First-principles data

tetragonal IrHf4As in P4/mcc, (101) surface, film thickness 8.4 Å / LDA (remark: doubtful: the differences between the cells may be largely numerical noise or rounding) / electron work function 4.0 eV
rhombohedral NbSc3O in R-3m / PBEsol / density of states within about 0.4 eV of the Fermi energy 1.054 states/eV per atom
monoclinic Al5Ni4Ru in C2/m, (100) surface, film thickness 17.8 Å / r²SCAN+rVV10 / electron work function 4.5 eV
monoclinic Sn2Ti2ZrSe10 in C2/m, atomically thin sheet, layer number N = 1 / r²SCAN+D3(BJ) / ionization potential (IP) 5.9 eV
Zn4Pd5Pt4, (110)-oriented slab, about 14 Å thick, orientation given in the ordered crystal's axes, with iridium in place of the outermost platinum / HSE06 / magnetization M 0.1 μ_B/atom
orthorhombic Hf3Se in Cmcm, (110) surface, film thickness 10.1 Å / PBEsol / density of states within about 0.2 eV of the Fermi energy 0.986 states/eV per atom
cubic InRhRuHf in F-43m, neutral antisite Rh on the Hf sublattice, pure-element reservoirs, 32-atom supercell / LDA (remark: doubtful: it includes the strain energy of another functional's geometry) / ΔEf 3.4 eV
CrB-type ScSi / HSE06 / density of states within about 0.4 eV of the Fermi energy 0.391 states/eV per atom
monoclinic Ag6Pd2Pt in C2/m, (100) surface, film thickness 16.9 Å / r2SCAN / mean nearest-neighbour (NN) spacing 2.800 Å / height difference between the highest and lowest nuclei in the film 15.56 Å / shortest interatomic distance 2.693 Å
rhombohedral RhKSe2 in R-3m / revTPSS (remark: doubtful: it includes the strain energy of another functional's geometry) / E_f -0.7 eV per atom
rhombohedral VZrHf2N4 in R3m / r2SCAN / E_f -1.7 eV per atom
Ti5Ni3 in P4/mmm, Sc substituting for Ti (14-fold site), 1 in 20 / r2SCAN / density of states within about 0.4 eV of the Fermi energy 0.998 states/eV per atom
Ni3AgSn3 in Cm, (010) surface, 8.2 Å film / WC / density of states within about 0.2 eV of the Fermi energy 0.656 states/eV per atom
Ta5Rh4Pd in P4/mmm / vdW-DF-C09 (remark: doubtful: it includes the strain energy of another functional's geometry) / E_f -0.4 eV per atom
tetragonal InY3Mg2 in P4/mmm / HSE06 (remark: doubtful: it includes the strain energy of another functional's geometry) / E_f -0.3 eV per atom
La2RhAgBi4 in P-4m2, neutral Bi vacancy (site 1 of 3), 32-atom cell, from the pure elements / r2SCAN (remark: doubtful: the cell's symmetry or starting geometry may have kept it from a lower structure) / ΔEf 1.1 eV
tetragonal K3OBr in P4/mbm, (100) surface, film thickness 10.9 Å / HISS / calculated minimum direct energy gap 2.038 eV
hexagonal CoKCl3 in P63/mmc, (10-10) surface, film thickness 17.7 Å / r2SCAN / ionization potential (IP) 5.4 eV
rhombohedral AlRbSbH in R3m, (11-20) surface, film thickness 4.4 Å / HSE06 / height difference between the highest and lowest nuclei in the film 2.979 Å / shortest interatomic distance 1.629 Å
tetragonal PdAg4Hg4 in I4/mmm / MACE-MPA-0 (machine-learned potential) / E_f 0.0 eV per atom
La4SnPbGe4 in P4/m / HSE06 / density of states within about 0.4 eV of the Fermi energy 0.326 states/eV per atom
Cd4Se3Te in P3m1, P substituting for Se (site 1 of 6), 1 in 18 / HSE06 (remark: doubtful) / calculated largest gap near EF 1.172 eV
triclinic ZnCd2Te3 in P1, vanadium dopant on a Zn site (site 2 of 2), substituted fraction x = 1/4 / HSE06 / calculated largest gap near EF 1.169 eV / calculated energy of the lowest unoccupied state relative to the highest occupied state 1.169 eV / net magnetic moment of the simulation cell (spin only) 3 Bohr magnetons / highest spin moment of any atom 2.708 Bohr magnetons
rhombohedral Zn5S2SeTe2 in R3m, (11-20) surface, film thickness 4.0 Å / HSE06 / EA 2.7 eV